crystal; system; method; remark; result
Ge(100)-(2×1) with H-Ge-Ge-H surface dimers; reaction Ge-H* + GaMe3 → Ge-Me* + GaHMe2 (ligand's swap with surface hydrogen), 1.28 nm² supercell; transition-state theory on ωB97M-V//r2SCAN+rVV10; not checked against measurements; "lg(r/s⁻¹) per free surface site, gas → TS, 1 Torr, 100 °C -13.2; lg(r/s⁻¹) per free surface site, gas → TS, 1 Torr, 200 °C -10.6; lg(r/s⁻¹) per free surface site, gas → TS, 1 Torr, 300 °C -8.8; lg(r/s⁻¹) per free surface site, gas → TS, 1 Torr, 400 °C -7.6; log10 of the surface reaction rate constant in s⁻¹, starting from the adsorbed state, at 100 °C -7.2; log10 of the surface reaction rate constant in s⁻¹, starting from the adsorbed state, at 200 °C -3.1"
amorphous phase of In-Ga-Zn-O with 3:1:2 cation stoichiometry; "O atom (neighbours Zn at 2.05 Å (which has 4 O), In at 2.08 Å (5 O), In at 2.13 Å (5 O), Zn at 2.21 Å (4 O); 2.48 Å from the defect) at an O vacancy (charge +2; the missing O was bonded to 2 In and 1 Zn; nearest metals Zn at 2.2 Å, In at 2.3 Å, In at 2.4 Å, Zn at 2.7 Å and In at 3.0 Å), spectral broadening 1 eV, measured ZnO peak used as the energy calibration standard"; r2SCAN with a full core hole; "such values missed their lab check; a learned potential made the glass; includes a lasting rearrangement of the glass"; "X-ray absorption onset E_onset at the O K edge (0.25 Mb criterion) 531.47 eV; absorption-weighted mean photon energy ⟨E⟩ at the O K edge from 528 to 548 eV 538.25 eV; location of the 1st of 3 maxima in the O K-edge absorption cross-section 533.9 eV; energy of the 2nd of 3 peaks in the O K-edge XANES 536.7 eV; energy of the 3rd of 3 absorption maxima at the oxygen K edge 540.1 eV"
corundum (alumina); complex formed by a substitutional F impurity at the O site and a substitutional Ga impurity at the Al site, charge 0, spin 1/2, about C1 symmetry, nucleus: O with 3 Al at 1.82 to 1.94 Å and 1 Ga at 2.21 Å, 2.21 Å from the atom with the most spin; DFT-HSE06; this charge is never the stable one; "isotropic ¹⁷O HFCC -56.8 MHz; A_dip(¹⁷O) (A∥ = A_iso + 2A_dip) -8.13 MHz; ¹⁷O quadrupole coupling constant 2.52 MHz; EFG asymmetry (V_xx − V_yy)/V_zz 0.63; atomic spin population (Voronoi partitioning) 0.054 electrons; PAW-sphere s spin population of the atom 0.006 electrons"
pristine GaN(10-10); ordered monolayer of the phosphonic acid C18H39O3P (R-PO(OH)2 → RPO3H* + H*, R = octadecyl, H* on a surface anion), packing density 3.04 molecules/nm², 1 per supercell; optB88-vdW on rev-vdW-DF2 geometries; "this kind of calculation missed its lab check; such changes were mostly too negative; protons moved, so the layer isn't quite the equation's product"; surface-dipole contribution to the work function change on coating (vacuum-level step, no band bending) 0.49 eV